Computed values

gallium antimonide (GaSb), slab cut parallel to the (100) plane, slab thickness of about 14 Å; hybrid DFT (HSE06); WF: 4.34 eV
Au7Bi (space group Fm-3m), neutral Au on the Bi site, 32-atom host supercell, Au-rich regime; r²SCAN+rVV10; defect formation energy: -0.13 eV
ZrRuRhGa (space group F-43m), (1 1 0) facet, t_film = 4.4 Å; DFT-PBEsol; surface energy per unit area: 2.02 J/m2
La2Ir3RhSi4 (space group C222), Al substitutional on Si (next to 4 Ir and 1 Si), sublattice concentration 1/12; DFT (r2SCAN); energy of substitution: 0.29 eV
RuCoGaGe (space group F-43m); SevenNet-0 (machine-learned potential) (remark: without LO-TO splitting); top zone-centre optical mode: 175 1/cm
Ti4N (space group Pm-3m), neutral N monovacancy, 35-atom host supercell, N-rich regime; r²SCAN+D3(BJ)-ATM; defect formation energy: 4.63 eV
RhSn2 (space group I4/mcm), (1 0 1) facet, t_film = 4.2 Å; BEEF-vdW; WF: 4.69 eV
Ag2Cu2TiS4 (space group I-42m), P substitutional on S, sublattice concentration 1/16; DFT (r2SCAN); cell length a: 5.536 Å; c: 11.67 Å; mean dopant-site bond length (CN = 5): 2.352 Å; change in average atomic volume: 0.065 %
SrIr4Ga2Ge4 (space group I-42m), (0 0 1) facet, t_film = 13.4 Å; DFT (r2SCAN); N(E) within ~0.2 eV of E_F: 0.344 states/eV per atom
Cd3Zn2Te3Se2 (space group Cm); WC; conduction-band effective mass: 0.06 m0
Ba2PrSbO6 (space group R-3); PBEsol+SOC (remark: doubtful); largest on-site spin moment: 1.763 μ_B; maximum magnitude of the site-projected orbital moment: 1.527 μ_B
Sc2Co2GeSi (space group P4mm); DFT (r2SCAN); cell length a: 3.816 Å; c: 6.339 Å; calculated density: 5.549 g/cm3; mean NN distance: 2.468 Å; mean separation ⟨d⟩ between scandium and its 8 closest neighbors: 2.760 Å